At the r²SCAN+rVV10 level, the band of the twist of NH2 bonded to Hf and Si (mixed with the wag of NH2 bonded to Hf and Si; the lower in wavenumber of 2 such; one mode per cell) at the reacting site after the step N-H* + HfCl4 → N-HfCl3* + HCl on low-cristobalite SiO2(101) (NH2 coverage: 4.9 nm⁻²) (supercell cross-section 1.6 nm²) (remark: one of several forms of this termination; the product may have lower forms) shows an assigned motion's contribution to the vibrational band of 54 %.